Calculations on the (100) surface of BAl2As2Sb (Imm2) (t_film = 5.8 Å) with LDA (remark: doubtful: it includes the strain energy of another functional's geometry) yield a surface energy of 1.00 J/m².
Calculations on the (100) surface of Y2Si3N4O3 melilite (t_film = 7.6 Å) with MACE-MPA-0 (machine-learned potential) yield a surface energy of 2.18 J/m².
Calculations on the (100) surface of monoclinic AlGaO3 (C2/m) (17.7 Å film) with PET-MAD-S 1.6 (machine-learned potential) yield a surface energy of 0.61 J/m².
Calculations on the (001) surface of TiCoSi (Pnma) (t_film = 3.4 Å) with PET-OMat-S (machine-learned potential) yield a surface energy of 2.32 J/m².
With PBE, we obtain for the (010) surface of TiSi (Cmmm) (t_film = 8.4 Å) a surface energy of 1.18 J/m².
With PBEsol, we obtain for the (11-20) surface of LiMoC2 (R-3m) (7.7 Å film) a surface energy of 0.75 J/m².
With r²SCAN, we obtain for the (100) surface of FePd2Ni4 (C2/m) (t_film = 12.7 Å) (remark: doubtful: it includes the strain energy of another functional's geometry) a surface energy of 1.91 J/m².
Calculations on the (11-20) surface of 211 MAX phase Nb2AlC (t_film = 7.7 Å) with PBEsol yield a surface energy of 2.91 J/m².
With PET-OMat-S (machine-learned potential), we obtain for the (100) surface of Sr2LaTaAs4 (C2/m) (t_film = 21.4 Å) a surface energy of 0.95 J/m².
Calculations on the (100) surface of TeSe (C2) (t_film = 5.6 Å) with PBEsol yield a surface energy of 0.33 J/m².
Calculations on the (010) surface of Al2GaAs3 (Imm2) (t_film = 18.3 Å) with RPBE (remark: doubtful: it includes the strain energy of another functional's geometry) yield a surface energy of 0.67 J/m².
Calculations on the (100) surface of θ-Al2O3 (t_film = 17.4 Å) with MACE-MPA-0 (machine-learned potential) yield a surface energy of 0.63 J/m². Experiment gives Al2O3 (phase not stated) a mean surface energy of 0.905 J/m² (face).
Calculations on the (10-10) surface of WN (P63mc) (7.5 Å film) with r²SCAN+rVV10 (remark: doubtful: it includes the strain energy of another functional's geometry) yield a surface energy of 1.74 J/m².
With PBE, we obtain for the (100) surface of ordered W0.5Mo0.5 (Cmmm) (t_film = 7.8 Å) (remark: doubtful: it includes the strain energy of another functional's geometry) a surface energy of 3.87 J/m².
With PBE, we obtain for the (11-20) surface of HfMoCN (P3m1) (t_film = 5.9 Å) (remark: doubtful: it includes the strain energy of another functional's geometry) a surface energy of 2.66 J/m².
Calculations on the (001) surface of eta-AuSn4 (Ccce) (t_film = 13.1 Å) with r²SCAN+rVV10 (remark: doubtful: it includes the strain energy of another functional's geometry) yield a surface energy of 0.68 J/m².
With PBEsol, we obtain for the (100) surface of InTe (C2/m) (t_film = 11.5 Å) a surface energy of 0.46 J/m².
With PET-OMat-S (machine-learned potential), we obtain for the (100) surface of CoAsP (P21) (t_film = 15.6 Å) a surface energy of 0.84 J/m².
With MEAM (force field), we obtain for the (100) surface of FeCoNi (C2/m) (6.0 Å film) a surface energy of 1.84 J/m².
With PET-OMat-S (machine-learned potential), we obtain for the (10-10) surface of ZnO (t_film = 14.2 Å) a surface energy of 0.87 J/m².
With PBE, we obtain for the (001) surface of galena (PbS) (Fm-3m) (t_film = 18.0 Å) a surface energy of 0.15 J/m².
Calculations on the (11-20) surface of Cd5SeTe4 (R3m) (6.9 Å film) with PBE yield a surface energy of 0.22 J/m².
With MACE-MPA-0 (machine-learned potential), we obtain for the (100) surface of ZnSiO3 (C2/m) (5.9 Å film) a surface energy of -0.44 J/m².
Calculations on the (001) surface of ZrTi2N3 (Immm) (t_film = 9.3 Å) with PBE yield a surface energy of 2.68 J/m².
With LDA, we obtain for the (100) surface of TiW (Cmmm) (t_film = 7.8 Å) a surface energy of 2.98 J/m².
Calculations on the (010) surface of GeSe2 (Fdd2) (t_film = 21.6 Å) with LDA (remark: doubtful: it includes the strain energy of another functional's geometry) yield a surface energy of 0.39 J/m².
Calculations on the (001) surface of Ag2CuAl2 (C2/m) (t_film = 13.9 Å) with PBE yield a surface energy of 0.95 J/m².
Calculations on the (0001) surface of trigonal Te (t_film = 9.9 Å) with PET-OMat-S (machine-learned potential) yield a surface energy of 0.32 J/m².
Calculations on the (100) surface of YSc2InN4 (I4/mmm) (t_film = 4.6 Å) with PBEsol yield a surface energy of 0.98 J/m².
Calculations on the (10-11) surface of Li2SnN2 (P-3m1) (10.1 Å film) with PBE yield a surface energy of 0.72 J/m².
Calculations on the (001) surface of orthorhombic ZnSb (Pbca) (12.1 Å film) with r²SCAN yield a surface energy of 0.36 J/m².
Calculations on the (100) surface of LuNi2B2C (I4/mmm) (6.9 Å film) with r²SCAN (remark: doubtful: it includes the strain energy of another functional's geometry) yield a surface energy of 2.48 J/m².